{"compound": "N adsorbed on clean W(110), coverage 7.1 nm⁻²", "system": "removal of one surface atom as W(g), surface unit cell of 0.85 nm²", "method": "RPBE//r²SCAN+rVV10", "remark": "not checked against measurements; an upper bound", "energy cost of removal at the easiest site found, with any ligands abstracted from the surface [eV]": 7.42}
{"compound": "initially bare Si(111), with adatoms and rest atoms (2×2), after adsorbing 3.9 Br per nm²", "system": "removal of one surface atom as SiBr2(g), 1.53 nm² cell", "method": "HSE06//r²SCAN+rVV10", "remark": "not checked against measurements; an upper bound", "energy cost of removal at the easiest site found, with any ligands abstracted from the surface [eV]": 3.96}
{"compound": "GaN(10-10) with one F atop each top-layer Ga and one H atop each top-layer N, after 8.1 HF/nm² uptake", "system": "removal of one surface atom as GaF3(g), surface unit cell of 0.99 nm²", "method": "HSE06//r²SCAN+rVV10", "remark": "not checked against measurements; a rebuilt layer, which a real surface needn't reach; an upper bound", "energy cost of removal at the easiest site found, with any ligands abstracted from the surface [eV]": 2.02}
{"compound": "hydroxylated, reconstructed tetragonal SrTiO3(001) with a SrO termination, twofold Sr-bridging OH and lattice OH, following replacement of 6.6 OH per nm² by Br", "system": "removal of one surface atom as SrBr2(g), surface unit cell of 1.21 nm²", "method": "r²SCAN+rVV10", "remark": "not checked against measurements; a rebuilt layer, which a real surface needn't reach; an upper bound", "energy cost of removal at the easiest site found, with any ligands abstracted from the surface [eV]": 3.33}
{"compound": "S adsorbed on clean Cu(100), coverage 15.8 nm⁻²", "system": "removal of one surface atom as Cu(g), surface unit cell of 1.01 nm²", "method": "r²SCAN+rVV10", "remark": "not checked against measurements; a rebuilt layer, which a real surface needn't reach; an upper bound", "energy cost of removal at the easiest site found, with any ligands abstracted from the surface [eV]": 4.32}
{"compound": "Cl-exchanged Ge(111):H (one H per top Ge atom) with 7.2 H per nm² converted to Cl", "system": "removal of one surface atom as GeCl4(g), surface unit cell of 1.25 nm²", "method": "rev-vdW-DF2//r²SCAN+rVV10", "remark": "not checked against measurements; an upper bound", "energy cost of removal at the easiest site found, with any ligands abstracted from the surface [eV]": 3.89}
{"compound": "Cl adsorbed on clean Pd(100), coverage 19.8 nm⁻²", "system": "removal of one surface atom as PdCl2(g), surface unit cell of 1.21 nm²", "method": "rev-vdW-DF2//r²SCAN+rVV10", "remark": "not checked against measurements; a rebuilt layer, which a real surface needn't reach; an upper bound; its electronic state is in doubt; r2SCAN+rVV10's magnetism here may be an artefact", "energy cost of removal at the easiest site found, with any ligands abstracted from the surface [eV]": 3.35}
{"compound": "initially uncovered monoclinic-phase HfO2 (-111) facet following adsorption of 5.3 HCl per square nanometre", "system": "removal of one surface atom as HfCl4(g), surface unit cell of 1.31 nm²", "method": "rev-vdW-DF2//r²SCAN+rVV10", "remark": "not checked against measurements; a rebuilt layer, which a real surface needn't reach; an upper bound", "energy cost of removal at the easiest site found, with any ligands abstracted from the surface [eV]": 6.00}